Calculated properties

At the PET-OMat-S+D3(BJ) (machine-learned potential) level, CsRbAgP [Ama2] shows a Hill-averaged shear modulus G_H of 9.23 GPa, a Young's modulus E in the Hill approximation of 24.12 GPa, a maximum zone-centre phonon frequency ω_max of the modelled cell of 281.9 cm-1, a Poisson's ratio from the Hill-averaged bulk and shear moduli of 0.307, a polycrystalline longitudinal elastic wave velocity v_l of 2.688 km/s and a transverse elastic wave velocity in the polycrystal of 1.418 km/s. According to rev-vdW-DF2, a Ru substitutional on Co (RuCo) (site 2 of 2) in α-dicobalt silicide (1 in 16) has an average DOS within approximately ±0.4 eV of the Fermi level of 0.985 states/eV per atom, a spin polarisation of the electronic states near the Fermi level of -2.53 %, a total magnetization of the cell of 2.185 μB and a max. atomic spin moment m_s of 0.240 μB. At the DFT (PBEsol) level, a neutral He interstitial in V4GeSiN2 [P-6m2] (32-atom cell) shows an average DOS within approximately ±0.4 eV of the Fermi level of 0.709 states/eV per atom. At the DFT-LDA level, a Pb substitutional on Bi (PbBi) in La₅Rh₂Bi [Fmmm] (1 in 4) (remark: doubtful: it includes the strain energy of another functional's geometry) shows an energy of substitution of 0.61 eV. According to PET-OMAD-S (machine-learned potential), an In substitutional on Ti (InTi) in A15 Ti₃Pt (1 in 24) has an energy of substitution of 0.67 eV. At the r2SCAN+D3(BJ) level, a neutral vacant Ge site (VGe) (site 4 of 4) in Sn₅Ge₇ [P2] (24-atom cell) shows an average DOS within approximately ±0.4 eV of the Fermi level of 0.239 states/eV per atom. According to r2SCAN+rVV10, a Cr substitutional on Sn (CrSn) in Ruddlesden–Popper Ba₃Sn₂O₇ (1 in 4) has a total magnetization of the cell of 2 μB and a max. atomic spin moment m_s of 1.770 μB. According to DFT (r2SCAN), the (112̄0) surface of wurtzite aluminum monophosphide (7.7 Å film) has an avg. NN distance r_NN of 2.317 Å, an extent of the slab's atomic coordinates along the surface normal of 6.113 Å and a shortest interatomic distance d_min of 2.292 Å. At the hybrid DFT (HSE06) level, a neutral vacant S site (VS) (site 2 of 3) in Y₆BS₅ [C2/m] (36-atom cell) shows an average DOS within approximately ±0.4 eV of the Fermi level of 0.291 states/eV per atom. According to hybrid DFT (HSE06), Cs₂PbZn₂S₄ [C2/m] has a computed bandgap energy of 2.35 eV. At the hybrid DFT (HSE06) level, Sc₂NS [P6₃/mmc] shows an average DOS within approximately ±0.2 eV of the Fermi level of 0.330 states/eV per atom. According to DFT (PBEsol), the (10-10) surface of kotulskite (PdTe) [P63/mmc] (3.6 Å film) has a γ_surf of 0.47 J/m^2. At the DFT (r2SCAN) level, KRbNbBr2I4 [C2] shows an average DOS within approximately ±0.4 eV of the Fermi level of 0.751 states/eV per atom and a mixing enthalpy with respect to C2/m Rb₂NbBr₂I₄ and C2/m K₂NbBr₂I₄ of 0.897 meV atom⁻¹. According to HSE12+SOC, a film with its surfaces parallel to the (001) planes of Y₅Ir₂ (about 7 Å thick, with Cu for the outermost Ir) has an electron work function of 3.11 eV. At the hybrid DFT (HSE06) level, the (112̄0) surface of Zr₂NiAsP [P6₃/mmc] (5.7 Å film) shows an average DOS within approximately ±0.2 eV of the Fermi level of 0.420 states/eV per atom. According to DFT (r2SCAN), Heusler Co2MnGa [Fm-3m] has an average DOS within approximately ±0.4 eV of the Fermi level of 0.797 states/eV per atom, a spin polarisation of the electronic states near the Fermi level of 7.29 % and a max. atomic spin moment m_s of 3.035 μB. In experiments on it, the ordered moment is 3 μB (L21, for Mn). According to mBEEF, the (100) surface of TlFeS₂ [C2/m] (5.0 Å film) has an average DOS within approximately ±0.2 eV of the Fermi level of 0.276 states/eV per atom, a spin polarisation of the electronic states near the Fermi level of 98.30 % and a max. atomic spin moment m_s of 2.603 μB. At the DFT (r2SCAN) level, Ga₆NP₃As₂ [P1] shows a lattice constant a of 3.803 Å, a lattice parameter b of 6.596 Å and a c of 10.03 Å. According to rev-vdW-DF2, a (110) film of RhPdZnGa (about 8 Å thick, with Al for the outermost Ga) (remark: doubtful) has an average DOS within approximately ±0.2 eV of the Fermi level of 0.376 states/eV per atom. According to DFT (r2SCAN), Fe5Pt [R-3m] (remark: not the ground state) has an average DOS within approximately ±0.2 eV of the Fermi level of 0.673 states/eV per atom, a spin polarisation of the electronic states near the Fermi level of -49.46 % and a max. atomic spin moment m_s of 3.232 μB. At the DFT (r2SCAN) level, the neutral N self-interstitial (Nᵢ) in Y₄GaN₃ [P6₃/mmc] (48-atom cell) shows a maximum host-atom displacement Δr_max of 0.128 Å. At the rev-vdW-DF2 level, LaPd₂Sn₂ [C2/m] shows an average DOS within approximately ±0.2 eV of the Fermi level of 0.545 states/eV per atom. At the DFT (r2SCAN) level, Ta₅Nb₃Mn₄In₄ [I4mm] shows a V/N of 17.0 Å³ per atom. At the DFT (PBEsol) level, a Zn substitutional on Ti (ZnTi) in AlB2-type titanium diboride [P6/mmm] (1 in 8) shows an energy of substitution of 5.28 eV.